Calculated properties

Ca2 Ge4 Pd3 Zn1 [P-4m2, tetragonal] | r²SCAN | electric field gradient Vzz at Ca: 1.22 ×10²¹ V/m² | EFG asymmetry (Ca): 0.29 | magnitude of CQ(Ca): 1.20 MHz | highest zero-field quadrupole resonance frequency of the Ca nuclei: 0.255 MHz | electric field gradient Vzz at Zn: -0.70 ×10²¹ V/m² | EFG asymmetry (Zn): 0.00
Mg1 Nb1 O6 Pt1 [P4_2nm, tetragonal] | r²SCAN | NN Nb–O separation: 1.96 Å | NN Pt–O separation: 1.96 Å | NN Mg–O separation: 2.05 Å
BaPt3P [P4/nmm] | r²SCAN | ε2^inter(0.5 eV): 24 | ε2^inter(0.75 eV): 30 | ε2^inter(1 eV): 23 | ε2^inter(1.25 eV): 23 | ε2^inter(1.5 eV): 21 | ε2^inter(2 eV): 21
CoGe4 [I4/mmm] | r²SCAN | bare Drude plasma energy: 5.17 eV | lowest bare plasma energy over all polarisations: 4.35 eV | lowest plasmon energy ħω_pl: 18.11 eV | total solar absorptance of an opaque surface: 38 % | visible transmittance T_vis at a film thickness of 10 nm: 18 % | width of the hyperbolic region: 0.00 eV
Co1 Fe4 Ta1 [F-43m, cubic] | HSE | computed band gap: 0.0 eV
Ga8 Mn4 Y1 [I4/mmm, tetragonal] | r²SCAN (remark: metallic, and in good metals electrons carry most of the heat) | Pugh's ratio B/G: 1.72 | longitudinal speed of sound: 4.46 km/s | transverse elastic wave velocity vt: 2.55 km/s | mean sound velocity vm: 2.83 km/s | T_Debye: 335 K | κ_min: 0.84 W m-1 K-1
Co1 Mg3 Y4 [P4/mmm, tetragonal] | r²SCAN | μ_Co: 1.59 μB
spinel MgIn2Se4 | r2SCAN+rVV10 | atomic volume: 26 A^3/atom